Computed values

optB88-vdW predicts that Hf3Ga2 (space group P4/mbm) (+1% biaxial strain in the (001) plane) has a density of states within about 0.2 eV of the Fermi level of 1.064 states/eV per atom.